Within r2SCAN+U, LiTl2PuBr6 (P21/c) is found to have a field gradient Vzz (Li) of -0.011 ×10²¹ V/m², a field gradient's asymmetry (Li) of 0.90, a quadrupole coupling size (Li) of 0.011 MHz, a highest NQR line (Li) of 0.006 MHz, a field gradient Vzz (Tl) of -3.87 ×10²¹ V/m² and a field gradient's asymmetry (Tl) of 0.21. Within r2SCAN+rVV10, SrLaRh (#156) is found to have an interband ε2 (3 eV) of 11 and an interband ε2 (5 eV) of 3.4.